When the formation of CH3CH(CH3)O* and H* from CH3CH(CH3)OH* on the Ru(0001) slab with EtCp preadsorbed at a surface density of 1.9 nm⁻² (1.59 nm² cell) is calculated with harmonic transition-state theory on r2SCAN+rVV10//rev-vdW-DF2 (remark: the same calculation in rev-vdW-DF2 missed its lab check on clean surfaces' barriers; any barrier to entering the layer is left out; may be too fast, as any rise to the separated fragments isn't counted), the log10 of the reactive sticking coefficient at 300 °C, neglecting site blocking by the layer is 0.0.